Calculated properties

r²SCAN predicts that Si substituting for O (site 1 of 2) in SrNi4O8 (R-3m) (1 in 16) has a density of states within about 0.4 eV of the Fermi level of 0.265 states/eV per atom, a spin polarisation near the Fermi level of 87.08 %, a net spin moment of the cell of 10 μB and a largest spin moment on one atom of 1.364 μB.